Calculated properties

1. amorphous silicon tantalum oxynitride (Ta/(Si+Ta) = 0.21, N/(N+O) = 0.21): a learned potential ρ 3.550 g cm⁻³, number density (ρN) 69.08 atoms/nm³, mean coordination number (CN) of cations 4.199